DFT results

HSE06 predicts that PtPd3Mn4 (I4/mmm) (-3.6% uniaxial strain along [100], other dimensions held) has a calculated energy band gap of 0.00 eV.
PBEsol predicts that TaNb3Ru4 (Imm2) has an isotropic aggregate VP of 5.325 km s⁻¹, a vt (polycrystal) of 2.133 km s⁻¹ and a Debye temperature from elastic constants of 288.6 K.
CHGNet 0.3.0 (machine-learned potential) gives Ba2AuIn3 (Cm) (-1.5% biaxial strain in the (001) plane) (remark: without LO-TO splitting) a highest-frequency Γ mode without LO–TO splitting of 79 cm⁻¹.
PBEsol predicts that CdZn₃W₄Se₁₆ (P2) has a first-shell ⟨d⟩ at the Se site of 2.512 Å.
SevenNet-l3i5 (machine-learned potential) gives Fe₂RuCo₃Ga₆ (C2/m) a Debye temperature from elastic constants of 331.4 K.
PBEsol predicts that Zr₆GaAl (P-6m2) has a calculated energy band gap of 0.00 eV.
PET-OMat-S (machine-learned potential) predicts that BeCd₄Se₃Te₂ (Imm2) (P = 2 GPa) (remark: without LO-TO splitting) has a highest-frequency Γ mode without LO–TO splitting of 442 cm⁻¹.
r2SCAN+D3(BJ) predicts that YHBr₂ (P6₃/mmc) ((0001) plane strained biaxially by +2.4%, remaining dimensions unchanged) (remark: without LO-TO splitting) has a highest-frequency Γ mode without LO–TO splitting of 1019 cm⁻¹.
HSE06 gives Ba₃CaO₄ (Cmmm) a calculated energy band gap of 3.16 eV.
r2SCAN predicts that BaMgAuGa2 (Imm2) has a resistivity ρ at 300 K of 30.8 micro-ohm cm.
PBEsol predicts that RbIrS₂ (R-3m) has a static dielectric constant of 11.3.
HSE06 predicts that AgIn (Cmcm) (remark: doubtful) has a Fermi-surface average of vF of 12.22 10⁵ m/s.
rev-vdW-DF2 predicts that Cr₅NiPt₂N₂ (I4/mmm) (remark: doubtful) has an average DOS within approximately ±0.4 eV of the Fermi level of 1.099 states/eV per atom, a spin polarisation of the electronic states near the Fermi level of 20.30 % and a maximum atom-resolved spin moment of 2.101 μB.
PBEsol predicts that Ni₂Cu₂InSn (I4mm) has a volume per atom of 14.4 A^3/atom.
PBEsol predicts that Sr₂HfSnO₆ (C2/m) has an effective mass of electrons of 0.38 m_0.
PBEsol gives SrYRu₂Ge₂ (P4mm) a resistivity ρ at 300 K of 85.7 micro-ohm cm.
BLYP predicts that NiPd₃Ag (C2/c) has a net magnetization of 0.30 μB per atom.
RPA@r2SCAN gives Ti₂S (P6₃/mmc) a formation enthalpy of -1.12 eV per atom.
vdW-DF2 gives SrCa₃S₄ (P4/mmm) (under uniaxial strain of +0.75% in the [110] direction) a volume per atom of 26.0 A^3/atom.
PBEsol predicts that Ag₂SnSb₂ (R-3m) has a lowest Γ-point phonon frequency excluding acoustic modes (imaginary reported as negative) of 62.12 cm⁻¹.
r2SCAN predicts that BiSeO (I4/mmm) has an effective mass of electrons of 0.28 m_0.
r2SCAN+D3(BJ) predicts that TlInCl₄Br₂ (P1) has an ω_max(Γ) of the simulation cell of 262.2 cm⁻¹ and an excess enthalpy over a mechanical mixture of Cm TlCl₂Br and Cm InCl₂Br of 0.235 meV per atom.
r2SCAN predicts that KScTe₂ (P-3m1) has a volume per atom of 33.0 A^3/atom.
AM05 predicts that ZrTaP (P-62m) has a volume per atom of 16.4 A^3/atom.